DFT results

Compound, Case, Method, Remark, Result
β-Ga2O3 (C2/m) with 8.33% Y occupancy of the Ga sublattice (N_Y = 3.2×10²¹ cm⁻³), "ordered array of neutral impurities, 6 nearest-neighbor O, pure host's r2SCAN lattice, spin-orbit coupling neglected", LAK on r²SCAN geometries, not checked against measurements, shift of the valence band edge on doping (aligned at the host's cores) -0.054 eV; spectral weight kept by the valence band edge 87 %; share of the valence band edge on Y 0.7 %; shift of the conduction band edge on doping (aligned at the host's cores) 0.278 eV; spectral weight kept by the conduction band edge 87 %; share of the conduction band edge on Y 2.0 %
BP (F-43m) with Sn replacing 1.56% of the B atoms (6.7×10²⁰ cm⁻³), "regularly spaced neutral dopants, constrained to the pristine r2SCAN cell, no SO coupling", LAK on r²SCAN geometries, not checked against measurements, shift of the valence band edge on doping (aligned at the host's cores) 0.017 eV; spectral weight kept by the valence band edge 96 %; share of the valence band edge on Sn 2.0 %; shift of the conduction band edge on doping (aligned at the host's cores) -0.067 eV; spectral weight kept by the conduction band edge 97 %; share of the conduction band edge on Sn 3.0 %
ZnSe (F-43m) with I on 1.56% of the Se sites (3.4×10²⁰ cm⁻³), "periodic array of neutral dopants, at the undoped r2SCAN lattice, no spin-orbit coupling", LAK on r²SCAN geometries, not checked against measurements, shift of the valence band edge on doping (aligned at the host's cores) -0.020 eV; spectral weight kept by the valence band edge 98 %; share of the valence band edge on I 0.5 %; shift of the conduction band edge on doping (aligned at the host's cores) -0.013 eV; spectral weight kept by the conduction band edge 99 %; share of the conduction band edge on I 0.5 %
F-43m phase of ZnTe with As-for-Te substitution at 6.25% of the Te positions (doping level 1.1×10²¹ cm⁻³), "non-SOC calculation, ordered array of charge-neutral dopants, undoped r2SCAN+rVV10 cell parameters", r²SCAN, not checked against measurements, shift of the valence band edge on doping (aligned at the host's cores) 0.115 eV; spectral weight kept by the valence band edge 96 %; share of the valence band edge on As 6.7 %; shift of the conduction band edge on doping (aligned at the host's cores) 0.020 eV; spectral weight kept by the conduction band edge 99 %; share of the conduction band edge on As 3.4 %
anatase TiO2 (I41/amd) containing 1.8×10²¹ cm⁻³ substitutional H on O sites (3.12% site fraction), "regularly spaced neutral dopants, constrained to the pristine r2SCAN cell, no SO coupling", HSE06 on r²SCAN geometries, not checked against measurements, shift of the valence band edge on doping (aligned at the host's cores) -0.101 eV; spectral weight kept by the valence band edge 89 %; share of the valence band edge on H 0.1 %; shift of the conduction band edge on doping (aligned at the host's cores) -0.075 eV; spectral weight kept by the conduction band edge 98 %; share of the conduction band edge on H 0.0 %
"tin-doped rutile GeO2 (P42/mnm), 4.17% Ge-site substitution, 1.5×10²¹ cm⁻³", "regularly spaced neutral dopants, constrained to the pristine r2SCAN cell, no SO coupling", r²SCAN, not checked against measurements, shift of the valence band edge on doping (aligned at the host's cores) -0.014 eV; spectral weight kept by the valence band edge 99 %; share of the valence band edge on Sn 0.0 %; shift of the conduction band edge on doping (aligned at the host's cores) 0.084 eV; spectral weight kept by the conduction band edge 99 %; share of the conduction band edge on Sn 2.1 %
InSb (F-43m) with Be replacing 6.25% of the In atoms (9.0×10²⁰ cm⁻³), "non-SOC calculation, ordered array of charge-neutral dopants, undoped r2SCAN+rVV10 cell parameters", r²SCAN, not checked against measurements, shift of the valence band edge on doping (aligned at the host's cores) 0.051 eV; spectral weight kept by the valence band edge 97 %; share of the valence band edge on Be 0.7 %; shift of the conduction band edge on doping (aligned at the host's cores) 0.110 eV; spectral weight kept by the conduction band edge 99 %; share of the conduction band edge on Be 2.0 %
F-43m phase of AlSb with Ge-for-Sb substitution at 6.25% of the Sb positions (doping level 1.1×10²¹ cm⁻³), "non-SOC calculation, ordered array of charge-neutral dopants, undoped r2SCAN+rVV10 cell parameters", TASK on r²SCAN geometries, not checked against measurements, shift of the valence band edge on doping (aligned at the host's cores) 0.147 eV; spectral weight kept by the valence band edge 98 %; share of the valence band edge on Ge 6.6 %; shift of the conduction band edge on doping (aligned at the host's cores) 0.089 eV; spectral weight kept by the conduction band edge 100 %; share of the conduction band edge on Ge 1.6 %
"Zn-substituted InAlP2 (P-4m2, 12.5% of the In sublattice, dopant concentration 1.4×10²¹ cm⁻³)", "ordered alloy, periodically repeated neutral dopants, lattice constants fixed at the undoped r2SCAN values, no SOC", LAK on r²SCAN geometries, not checked against measurements, shift of the valence band edge on doping (aligned at the host's cores) 0.128 eV; spectral weight kept by the valence band edge 96 %; share of the valence band edge on Zn 4.3 %; shift of the conduction band edge on doping (aligned at the host's cores) 0.121 eV; spectral weight kept by the conduction band edge 100 %; share of the conduction band edge on Zn 2.7 %
GaP (F-43m) with Ge on 3.12% of the Ga sites (7.7×10²⁰ cm⁻³), "periodic array of neutral dopants, at the undoped r2SCAN lattice, no spin-orbit coupling", TASK on r²SCAN geometries, not checked against measurements; its carriers are neither clearly free nor bound, shift of the valence band edge on doping (aligned at the host's cores) -0.025 eV; spectral weight kept by the valence band edge 100 %; share of the valence band edge on Ge 0.5 %; spin splitting of the valence band edge (minority minus majority) 0.010 eV
"InAlP2:C (space group P-4m2) with C substituting 6.25% of P, [C_P] = 1.4×10²¹ cm⁻³", "ordered alloy, periodically repeated neutral dopants, lattice constants fixed at the undoped r2SCAN values, no SOC", TASK on r²SCAN geometries, not checked against measurements, shift of the valence band edge on doping (aligned at the host's cores) 0.113 eV; spectral weight kept by the valence band edge 98 %; share of the valence band edge on C 4.8 %; shift of the conduction band edge on doping (aligned at the host's cores) 0.079 eV; spectral weight kept by the conduction band edge 96 %; share of the conduction band edge on C 2.8 %
R3m-phase InGaZnO4 doped on the Zn site at Sr/(Sr + Zn) = 11.1 at.% (1.4×10²¹ Sr atoms/cm³), "gallium and zinc occupying different crystal layers, neutral dopant superlattice, r2SCAN cell parameters of the undoped host, SOC excluded", HSE06 on r²SCAN geometries, not checked against measurements, shift of the valence band edge on doping (aligned at the host's cores) -0.069 eV; spectral weight kept by the valence band edge 83 %; share of the valence band edge on Sr 0.6 %; shift of the conduction band edge on doping (aligned at the host's cores) 0.075 eV; spectral weight kept by the conduction band edge 95 %; share of the conduction band edge on Sr 0.5 %
α-Ga2O3 (R-3c) with Mo at 6.25% of the Ga positions and a dopant density of 2.6 × 10²¹ /cm³, "regularly spaced neutral dopants, constrained to the pristine r2SCAN cell, no SO coupling", HSE06 on r²SCAN geometries, not checked against measurements, shift of the valence band edge on doping (aligned at the host's cores) -0.085 eV; spectral weight kept by the valence band edge 94 %; share of the valence band edge on Mo 0.3 %; spin splitting of the valence band edge (minority minus majority) 0.032 eV; shift of the conduction band edge on doping (aligned at the host's cores) 0.207 eV; spectral weight kept by the conduction band edge 95 %
3C-SiC (space group F-43m) doped with 3.0×10²¹ cm⁻³ S occupying 6.25% of the Si sites, "periodically repeated neutral impurity with 3m point symmetry, at the pure host's r2SCAN lattice constants, SOC not included", LAK on r²SCAN geometries, "not checked against measurements; another form is close in energy, and other methods may prefer it", shift of the valence band edge on doping (aligned at the host's cores) -0.076 eV; spectral weight kept by the valence band edge 83 %; share of the valence band edge on S 3.7 %
cubic BN (F-43m) with C at 3.12% of the N positions and a dopant density of 2.7 × 10²¹ /cm³, "periodically repeated neutral impurity with -43m point symmetry, at the pure host's r2SCAN lattice constants, SOC not included", r²SCAN, "not checked against measurements; another form is close in energy, and other methods may prefer it", shift of the valence band edge on doping (aligned at the host's cores) 0.360 eV; spectral weight kept by the valence band edge 85 %; share of the valence band edge on C 11 %; shift of the conduction band edge on doping (aligned at the host's cores) 0.117 eV; spectral weight kept by the conduction band edge 99 %; share of the conduction band edge on C 0.9 %
rutile GeO2 (P42/mnm) with Ta on 6.25% of the Ge sites (2.2×10²¹ cm⁻³), "periodic array of neutral dopants, at the undoped r2SCAN lattice, no spin-orbit coupling", LAK on r²SCAN geometries, not checked against measurements, shift of the valence band edge on doping (aligned at the host's cores) -0.037 eV; spectral weight kept by the valence band edge 99 %; share of the valence band edge on Ta 0.1 %; spin splitting of the valence band edge (minority minus majority) 0.000 eV